First-principles data

With HSE03, we obtain for a nanosheet of cobalt chloride (CoCl2) (-1.5% uniaxial strain along a shortest lattice vector) a net magnetization of 1.00 μB per atom. In the lab, unstrained CsNiCl3 (P63/mmc) shows an ordered moment of 1.04 μB (for Ni, neutron scattering). With r²SCAN, we obtain for hexagonal cesium nickel chloride (CsNiCl3) (P63/mmc, hexagonal) (+2.4% uniaxial strain along [0001], other dimensions held) a maximum spin magnetic moment on a single atom of 1.583 μ_B, a total energy per atom referenced to zero strain of 2.392 meV atom⁻¹ and an axial stress under uniaxial loading (tensile positive) of 1.411 GPa. Calculations on orthorhombic ZrSi2O6 (C222, orthorhombic) with DFT-LDA (remark: doubtful) yield a reciprocal of the direction-averaged inverse hole effective mass of 1.867 m₀. With SevenNet-l3i5 (machine-learned potential), we obtain for tetragonal CaPd2As2 (I4/mmm, tetragonal) (+3% biaxial strain in the (001) plane, other dimensions held) a total energy per atom referenced to zero strain of 16.88 meV atom⁻¹ and an average in-plane stress (tensile positive) of 4.351 GPa.